DFT results

Calculations on the reaction O-H* + (O)2InMe* → (O)3In* + CH4 (later ligand exchange; following O-H* + InMe3 → O-InMe2* + CH4 and then O-H* + O-InMe2* → (O)2InMe* + CH4; the grafted In is bonded to two O of the surface) on amorphous SiO2 with a surface OH concentration of 4.1 per nm² (slab model with a 1.45 nm² lateral cell) with ωB97M-V//r2SCAN+rVV10 (remark: r2SCAN+rVV10 missed its lab check on barriers; may be largely strain; one patch of a glass that a learned potential made) yield an Ea from the start of the path of 1.56 eV and an Ea,overall incl. desorption (largest energy increase from any state to a later one) of 1.56 eV.

With HSE06-D3(BJ)//r2SCAN+rVV10, we obtain for the reaction GeH4(g) + H* → GeH3* + H2(g) (exchange with a surface group; the molecule's Ge atom gives one of its own H atoms to the leaving group, and takes the surface's) at a surface Si atom on H-covered Si(111) (1.15 nm² cell) (remark: not checked against measurements; the saddle covers only part of the step) an activation barrier relative to the adsorbed state of 2.16 eV, a TS energy vs. separated reactants of 1.94 eV, a barrier for the back reaction of the adsorbed products of 2.43 eV and an Ea,overall incl. desorption (largest energy increase from any state to a later one) of 2.16 eV.